Ta3Ni3OsB (Cmcm) by PBE => total magnetic moment per atom 0.00 Bohr magnetons per atom
Chevrel-phase Mo3Se4 by r2SCAN => ρ 6.45 g/cm^3, energy relative to the most stable decomposition products 38 meV per atom, E_coh per atom 4.46 eV per atom, total DOS at the Fermi energy 0.50 per eV per atom [observed: density = 6.8 g/cm³ (X-ray density from lattice parameters)]